Computed values

monoclinic VCuI$_{2}$F in P2/m
functional: r2SCAN meta-GGA
mean bond length between the I site and its 4 nearest neighbours: 2.812 Å